Computed values

## WCrSi3C5 (P3m1), on the lattice of WTiSi3C5
DFT-PBEsol results
DOS within ~0.2 eV of EF: 0.328 states/eV per atom
spin polarization ratio near the Fermi energy: -4.77 %
maximum spin magnetic moment on a single atom: 1.769 Bohr magnetons